First-principles data

crystal & space group & system & method & remark & result \\
\hline
Zn substituting for Hf near the a-HfO$_2$/a-InGa$_3$Zn$_2$O$_8$ interface & - & 2.5 Å into the amorphous HfO2 from interface 2, at a site bonded to 6 O & r2SCAN & one site in one model; includes a wider rearrangement of the stack; involves a charge at which the stack's own anions bond to each other; the same calculation in HSE06 missed its lab check & U_eff = E(q+1) + E(q−1) − 2E(q) at q = +2 0.51 eV \\
rhombohedral barium titanium oxide & - & point defect $\mathrm{Rh_{Ba}}$ & HSE06 & - & ZPL (h⁺ capture at q = 0) 2.38 eV; E$_{rel}$ (h⁺ capture at q = 0) 2.02 eV; mean phonon energy of the q → q + 1 hole-capture transition with q = 0 39 meV; classical hole capture barrier from the configuration coordinate diagram (initial charge 0) 0.02 eV \\
α-quartz silicon(IV) oxide & P3$_2$21 & $\mathrm{B_{Si}}$-$\mathrm{Hf_{Si}}$, charge 0, spin 1/2, about C1 symmetry, nucleus: Si with 4 O at 1.61 to 1.63 Å, 3.89 Å from the atom with the most spin & HSE06 & - & spin density integrated over the atom's Voronoi cell -0.001 electrons \\
Au at the Σ13 symmetric tilt grain boundary of fcc Cu with boundary plane (320) and tilt axis [001] & - & one solute atom per 0.69 nm² & r2SCAN & this method missed its lab check & lowest segregation energy, referenced to a substitutional site in bulk Cu (negative values favour segregation) -0.65 eV \\
aluminium antimonide (AlSb) & F-43m & O_Sb at the (111) intrinsic stacking fault, charge +1, relative to its site in the bulk on the polar fault's lower-energy side & r2SCAN (VASP) & not checked against measurements; uncertain by about 0.005 eV from the potential step across the fault & relative energy of the site in a hexagonally stacked layer 0.5 Å from the fault centre towards the anion-terminated face -0.029 eV; segregation energy in a hexagonally stacked layer 3.1 Å from the fault centre towards the cation face -0.038 eV; segregation energy E$_{seg}$ (negative if favorable) in locally cubic stacking, 4.0 Å from the fault center on the anion-face side 0.029 eV; segregation energy E$_{seg}$ (negative if favorable) in locally cubic stacking, 11.2 Å from the fault center on the anion-face side 0.007 eV \\
wurtzite gallium mononitride & - & point defect $\mathrm{Pt_{Ga}}$, charge +2, spin 1/2, about Cs symmetry, nucleus: Ga with 4 N at 1.92 to 2.01 Å, 3.21 Å from the atom with the most spin, mean of 4 alike & HSE06 & - & ⁶⁹Ga nuclear quadrupole coupling eQV_zz/h 26.2 MHz; asymmetry of the EFG tensor 0.29; spin density integrated over the atom's Voronoi cell -0.001 electrons; PAW-sphere s spin population of the atom -0.001 electrons; PAW-sphere p spin population of the atom -0.003 electrons; d-orbital spin population in the atom's PAW sphere 0.002 electrons \\
amorphous indium gallium zinc oxide with an atomic ratio of In:Ga:Zn = 3:2:1 & - & Ga atom (bonded to 5 O at 1.84 to 2.27 Å), defect-free, quenched sample 4 & r2SCAN with semicore states & such values missed their lab check; a learned potential made the glass & nuclear quadrupole coupling constant C_Q of ⁷¹Ga 17.0 MHz \\
Si-N bond scission by aqueous H$_3$PO$_4$ in Si(NHSiH$_3$)(NH$_2$)$_2$-NH$_2$ (a model cluster for Si3N4) & - & 3 further explicit waters, etchant at 1 mol/L, associative path & PBE0-D3(BJ)/SMD//B3LYP-D4 & this method missed its lab check & ΔG(IM2) relative to isolated reactants (adduct, T = 25 °C) -28.6 kJ mol⁻¹ \\
second transition state in the aqueous oxidation of the Si-H bond of SiH2(GeH3)-H (a cluster model of SiGe) by H2O2 with NH3 & - & 3 further explicit waters, etchant at 1 mol/L, its parts already together, multistep oxidation; at this point: H-O forms, Si-H breaks and O-O breaks & B3LYP-D4/C-PCM & - & Si–H distance to the leaving group 1.613 Å; unsigned wavenumber of the imaginary mode 632 cm⁻¹ \\
gaseous BCl2Br & - & name: bromodichloroborane & binary-encounter-Bethe (BEB) theory on G0W0 levels//ωB97X-D3(BJ) & not checked against measurements & Maxwellian EII rate coefficient at kT_e = 2 eV 2.2e-16 m³/s; Maxwellian EII rate coefficient at kT_e = 3 eV 2.2e-15 m³/s; Maxwellian EII rate coefficient at kT_e = 5 eV 1.6e-14 m³/s; Maxwellian EII rate coefficient at kT_e = 10 eV 8.7e-14 m³/s \\
ligand redistribution Hf(CH$_3$O)$_4$(g) + SiH$_2$Cl$_2$(g) → Hf(CH$_3$O)$_3$Cl(g) + SiH$_2$ClOCH$_3$(g) & - & - & PW6B95-D3(BJ)//ωB97X-D3(BJ) & not checked against measurements & TS enthalpy at 298 K relative to separated reactants (singlet pathway, step 2 of 2) -26.2 kJ mol⁻¹ \\
elementary step *CH$_3$CH$_2$CH$_2$ → *CH$_3$CHCH$_2$ + *H over Sc/Si-terminated ScSi(010) (lattice parameters ordered c < a < b) & - & - & rev-vdW-DF2 & this method missed its lab check & forward barrier E$_a$,fwd, referenced to the adsorbed reactant 0.79 eV \\